{"formula": "V3Fe", "sg": "Pm-3n", "xc": "HSE06", "theoretical electronic band gap [eV]": 0.00}